Computed values

With PBEsol on HSE06 geometries, we obtain for Zr on Al's site next to a vacancy of Al in wurtzite AlN in P63mc (charge +1, spin 3/2, about Cs symmetry, nucleus: N with 2 Al at 1.84 to 1.85 Å and 1 Zr at 1.96 Å, 3.27 Å from the atom with the most spin) (remark: the ground state is unsure; the sign means little, as η is near 1) an e²Qq/h (¹⁴N) of -1.81 MHz.
With r2SCAN on HSE06 geometries, we obtain for the complex formed by B on the N site and B on the N site in hexagonal boron nitride (at the measured lattice, charge -1, spin 1/2, about Cs symmetry, nucleus: N with 3 B at 1.46 to 1.51 Å, 2.74 Å from the atom with the most spin, mean of 2 alike) an e²Qq/h (¹⁴N) of -0.22 MHz and a N↑ − N↓ in the atom's Voronoi cell of 0.010 electrons.
Calculations on the complex formed by a Mn atom occupying a Ga lattice site and a Sc atom occupying a Ga lattice site in wurtzite gallium mononitride (charge 0, spin 2, about Cs symmetry, nucleus: N with 3 Ga at 1.95 Å and 1 Mn at 2.04 Å, 2.04 Å from the atom with the most spin) with r2SCAN on HSE06 geometries yield an e²Qq/h (¹⁴N) of -1.25 MHz and a N↑ − N↓ in the atom's Voronoi cell of 0.082 electrons.
Calculations on a Pd atom occupying a Si lattice site in β-trisilicon tetranitride in P6₃/m, #176 (charge 0, spin 1, about C1 symmetry, nucleus: N with 2 Si at 1.72 to 1.73 Å and 1 Pd at 1.98 Å, 1.98 Å from the atom with the most spin) with HSE06 hybrid DFT (remark: the ground state is unsure; the sign means little, as η is near 1) yield an e²Qq/h (¹⁴N) of 3.36 MHz and an asymmetry of the EFG tensor of 0.98.